HSE06 hybrid DFT predicts that the +3% strained diamond (111) surface with a mixed 1:1:1 F/NH$_2$/OLi termination has an electron affinity of -2.41 eV.